Calculated properties

Within LDA, the vanadium molybdenum bromide VMoBr6 (R-3) (remark: doubtful: it includes the strain energy of another functional's geometry) is found to have a formation energy of -0.96 eV/atom.